Calculated properties

## CaMg5Sc4 (P4/mmm), neutral missing Mg atom (v_{Mg}) (site 2 of 3), 40 atoms per supercell, pure elements as reference
HSE06 results
remark: doubtful: it includes the strain energy of another functional's geometry
formation energy: 1.56 eV

## ZrPdSi (Pnma), In atom occupying a Pd lattice site (In_{Pd}), on 1 of 8 sublattice sites
r2SCAN+rVV10 results
remark: doubtful: it includes the strain energy of another functional's geometry
substitution energy: 2.37 eV

## UGa3 (Pm-3m), Pb atom occupying a Ga lattice site (Pb_{Ga}), on 1 of 24 sublattice sites
PBEsol results
density of states within about 0.4 eV of the Fermi level: 1.244 states/eV per atom
net spin moment of the cell: 0.000 μB
largest spin moment on one atom: 1.926 μB

## Hg3STe2 (Imm2), (100) surface plane, 4.5 Å thick
vdW-DF-cx results
remark: doubtful: it includes the strain energy of another functional's geometry
surface energy: 0.23 J/m²